TlNbSe2 [P-6m2], (0001) facet; r²SCAN; electron work function 2.8 eV
CaZn4Te5 [I-4m2]; r2SCAN+rVV10; ΔEf -0.7 eV per atom
ilmenite NaBiO3 [R-3], temperature: 600, carriers: holes, doping: 19; r²SCAN; AMSET p-type PF_best/PF_worst at 600 K and the optimal doping for the best axis 2.5; figure of merit zT at 600 K and optimal hole doping, using an assumed value of κl 0.07; DP constant for holes 1.6 eV; electronic dielectric constant supplied to AMSET 4.0; static dielectric constant used in AMSET 9.6; effective polar phonon frequency in energy units 52 meV
Ag8In [I4/mmm]; r²SCAN; ΔEf 0.0 eV per atom
La3ScS6 [R-3]; DD-RSH-CAM with spin-orbit coupling; calculated bandgap difference (lowest direct − fundamental, DD-RSH-CAM) 0.09 eV
CaCd2Se3 [Imm2]; Boltzmann equation in r2SCAN+rVV10; relative coherence contribution to the lattice thermal conductivity at 300 K (BTE, r2SCAN) 4.65 %; max-to-min anisotropy ratio of the phonon thermal conductivity at 300 K from r²SCAN BTE calculations 1.81; vdW-corrected r2SCAN phonon thermal conductivity κph in the direction of poorest heat conduction at 300 K 1.61 W m-1 K-1; average phonon linewidth-to-frequency ratio at 300 K from the Boltzmann transport equation with r2SCAN 2.86 %; r2SCAN BTE lattice thermal conductivity at 300 K, averaged over x, y and z 2.08 W m-1 K-1
Cd6PdO8 [Fm-3m]; r²SCAN; bulk elastic modulus 136 GPa
Lu2GeTe [R-3m]; HSE; calculated VBM–CBM gap 0.0 eV